monoclinic palladium platinum nickel germanide (Pd<sub>3</sub>Pt<sub>2</sub>NiGe<sub>3</sub>) in Pm / r²SCAN / near-Fermi-level density of states (DOS, window half-width ≈ 0.4 eV) 0.255 states/eV per atom
tetragonal TiNbSn<sub>4</sub> intermetallic in I4/mcm, Hf substituting for Nb (Hf<sub>Nb</sub>), 1/4 substitution / r²SCAN / near-Fermi-level density of states (DOS, window half-width ≈ 0.4 eV) 0.631 states/eV per atom
monoclinic barium orthogermanate in P2<sub>1</sub>/m / GGA-PBEsol / enthalpy of formation -2.53 eV per atom
trigonal Y<sub>6</sub>GaBi<sub>2</sub> intermetallic in P31m, Lu substituting for Y (Lu<sub>Y</sub>) (11-fold site), 1/18 substitution / r²SCAN / near-Fermi-level density of states (DOS, window half-width ≈ 0.4 eV) 1.233 states/eV per atom
MgHgZnS3 in Imm2, (010) surface, 6.0 Å film / LDA / electron affinity χ 4.35 eV
orthorhombic Ag<sub>2</sub>Na<sub>4</sub>PSb in Amm2, neutral Sb vacancy (V<sub>Sb</sub>), 32-atom simulation cell, with respect to the elemental phases / vdW-DF3-opt1 (remark: doubtful: it includes the strain energy of another functional's geometry) / defect formation energy 2.43 eV
monoclinic Ca<sub>3</sub>Mg<sub>2</sub>Al<sub>7</sub> intermetallic in C2/m, (100) facet, thickness t = 13.8 Å / HSE06 / near-Fermi-level density of states (DOS, window half-width ≈ 0.2 eV) 0.351 states/eV per atom
tetragonal SrAg<sub>6</sub>Sn<sub>2</sub> intermetallic in P4/mmm, Pd substituting for Ag (Pd<sub>Ag</sub>) (14-fold site), 1/24 substitution / PET-OMAD-S (machine-learned potential) / substitution energy -0.30 eV
Ta8Ni in I4/mmm, (110) surface, 20.2 Å film / r2SCAN+rVV10 / near-Fermi-level density of states (DOS, window half-width ≈ 0.2 eV) 0.964 states/eV per atom
monoclinic Ga<sub>6</sub>Se<sub>5</sub>S in Cm, 2D form, layer count 1 / HSE06+D3(BJ) (remark: doubtful) / electron affinity χ 3.39 eV
monoclinic CaSrBa<sub>2</sub>SeS<sub>3</sub> in Pm / GGA-PBEsol / enthalpy of formation -2.12 eV per atom
tetragonal Fe<sub>4</sub>Co<sub>3</sub>Pd intermetallic in I4<sub>1</sub>/amd, (110) facet, thickness t = 8.1 Å / r²SCAN / calculated band gap E<sub>g</sub> 0.00 eV